Q: What does r²SCAN+rVV10 give for a Cl atom (bonded to 3 La of the surface) of reacted Si2Cl6 (split into Cl4Si2 (on La and O) and 2 × Cl (on La)) on clean hexagonal La₂O₃(0001) (coverage 0.83 per nm²) (remark: other products may be lower)?
A: The shortest bond length Cl-La (to the surface) is 3.01 Å, the longest bond length Cl-La (to the surface) is 3.26 Å and the height above the adsorbate-free surface's top heavy atom is 1.6 Å.